| Compound | Space group | Theory | Result |
|---|---|---|---|
| pentacene | P2_1, no. 4 | r2SCAN+rVV10 shifted to the HSE06 gap | long-wavelength refractive index 2.05; ε∞ 4.20; refractive index n (λ = 589 nm) 2.21; Δn(λ → ∞) 0.740; birefringence Δn at 589 nm 0.969; Abbe number (νd) 7.2 |
| NbBa3P3O | Pnma, no. 62 | r2SCAN+rVV10 | energy offset between the first and second valence bands 0.00 eV |
| C4H5N2SCl | Cmcm, no. 63 | r2SCAN+rVV10 | electron effective mass m* 5.60 m_e |
| Ir2RuSc3 | P-3m1, no. 164 | DFT-r2SCAN | spectral width of the hyperbolic regime 0.00 eV; mean imaginary dielectric constant ε₂ due to interband transitions at wavelengths of 800 to 2500 nm 22 |
| C20H13IO2S | P-1, no. 2 | r2SCAN+rVV10 | energy offset between the first and second valence bands 0.00 eV |
| Al2Cu2Bi2S3Cl8 | P6_3/m, no. 176 | r2SCAN+rVV10 | modulus of rigidity 12.7 GPa; Young modulus 33.0 GPa; Poisson's coefficient ν 0.30; theoretical density 3.86 g/cc; modulus of hydrostatic compression 23.8 GPa; universal anisotropy 1.5 |
| AlPd4NiAs | P4/mmm, no. 123 | DFT-r2SCAN | E_form -0.5 eV/atom |
| Zn6Nd2Ge3 | P-62m, no. 189 | DFT-r2SCAN | avg. Bader charge (Nd) 1.47 e; avg. Bader charge (Zn) 0.03 e; avg. Bader charge (Ge) -1.03 e |